Simulation summary

rVV10 gives Ge4Se3S [Pm] a volume per atom of 24 Å^3/atom. vdW-DF-cx gives ZrRh$_{2}$Au [P4/mmm] a ΔH$_{f}$ of -0.7 eV/atom. PET-OMat-S (machine-learned potential) gives In$_{4}$NAs$_{3}$ [Pmm2] (in the unit cell of In$_{4}$NP$_{3}$) (remark: without LO-TO splitting) a highest Γ-point phonon frequency of 491 cm⁻¹. PET-MAD-S 1.6 (machine-learned potential) gives AuSn2In [P4/mmm] a bulk modulus B of 61 GPa. PET-OMAD-S (machine-learned potential) gives InAl$_{4}$PAs$_{4}$ [R3m] a ΔH$_{f}$ of -0.4 eV/atom. rev-vdW-DF2 gives PtAuGa [P63/mmc] (remark: doubtful: it includes the strain energy of another functional's geometry) a ΔH$_{f}$ of -0.2 eV/atom. PBEsol predicts that K$_{4}$H$_{2}$O$_{2}$BrCl [Pm] has an elastic-constant Debye temperature T$_{D}$ of 203.7 K. r2SCAN predicts that Zr$_{2}$TiCu [P4$_{2}$/mmc] has a ΔH$_{f}$ of 0.0 eV/atom. revTPSS predicts that MgSc$_{2}$Rh [P4mm] (external pressure of 6 GPa) (remark: doubtful: the cell isn't fully relaxed) has a volume per atom of 18 Å^3/atom. PBEsol+DMFT predicts that ordered W$_{0.5}$Mo$_{0.5}$Pt$_{2}$ [P4/mmm] has a long-time d-shell moment in the paramagnet (maximum over sites) of 0.143 μB, a maximum equal-time d-shell moment of 1.773 μB and a quasiparticle mass renormalisation of 1.043. PBEsol predicts that TaAgCu$_{4}$ [F$\bar{4}$3m] has a Poisson's ratio from the Hill-averaged bulk and shear moduli of 0.296, a longitudinal wave velocity of the polycrystalline aggregate of 5.115 km/s, a transverse sound velocity v$_{t}$ of the polycrystalline aggregate of 2.751 km/s and an elastic-constant Debye temperature T$_{D}$ of 389.0 K. WC predicts that BaCdF$_{4}$ [Cmc2$_{1}$] (remark: doubtful: this method may have relaxed the cell to another structure than the given one) has a volume per atom of 16 Å^3/atom. vdW-DF-cx predicts that CaRu$_{2}$Zn$_{2}$B [P4/mmm] has a density of states within about 0.2 eV of the Fermi energy of 0.670 states/eV per atom. WC predicts that Ga3SbN3As [P3m1] has a density of states within about 0.2 eV of the Fermi energy of 0.121 states/eV per atom. r2SCAN predicts that L12 VPt$_{3}$ (under uniaxial strain of +1% in the [111] direction) (remark: doubtful) has a Fermi-surface average of v$_{F}$ of 2.934 10⁵ m/s. PET-OMAD-S (machine-learned potential) predicts that Pd$_{2}$Ni$_{4}$ZnCd$_{5}$ [I4/mmm] (external pressure of 4.5 GPa) has a volume per atom of 14 Å^3/atom. PBEsol gives MgNiO$_{2}$ [I4$_{1}$/amd] (remark: not the ground state) a bulk modulus B of 179 GPa. PET-OMat-S (machine-learned potential) predicts that MnFeZn$_{2}$ [Fm$\bar{3}$m] (remark: without LO-TO splitting) has a highest Γ-point phonon frequency of 236 cm⁻¹. PBEsol predicts that Pb$_{2}$MgN$_{6}$C$_{6}$O$_{6}$ [R$\bar{3}$] (remark: doubtful: the cell isn't fully relaxed) has a calculated smallest direct gap of 3.745 eV. HSE06 gives L12 titanium trialuminide [Pm$\bar{3}$m] (under biaxial strain of -0.5% in the (001) plane) a calculated energy band gap of 0.0 eV. Experiment gives unstrained TiAl3 (phase not stated) a band gap of 0 eV (metallic, no gap). LDA predicts that LuScS2BrCl [Pmm2] has a ΔH$_{f}$ of -2.2 eV/atom. r2SCAN+rVV10 gives CdI2-type GeI2 [P-3m1] (+1.5% biaxial strain in the (0001) plane) a strain energy of 2.470 meV/atom and a ⟨σ$_{∥}$⟩ (tension positive) of 0.724 GPa. PBEsol predicts that D022 tantalum trialuminide [I4/mmm] (under biaxial strain of +2% in the (001) plane) (remark: without LO-TO splitting) has a highest Γ-point phonon frequency of 332 cm⁻¹. PBEsol predicts that Zr2NiZn [P4/mmm] has an elastic-constant Debye temperature T$_{D}$ of 260.6 K.